indium(III) selenide [C2/m, no. 12] | r2SCAN meta-GGA | total magnetic moment per atom 0.00 μ_B/atom
I3Cl [Pmmn] | HSE06 hybrid DFT | theoretical Eg^dir 2.14 eV
chromium(II,III) oxide [I4_1/amd, no. 141] | r²SCAN+U | volume per atom 10.4 Å3/atom
LiNO3·H2O [P1], wavelength: 532 | crystal optics for second-harmonic generation (r²SCAN's bands, shifted to HSE06's gap) | double refraction for 532 nm light 0.184 | shortest phase-matched second-harmonic wavelength 228 nm